{"compound": "SrNiTeO6", "space_group": "P312", "method": "r2SCAN meta-GGA", "ε_∞ (r2SCAN)": 4.75}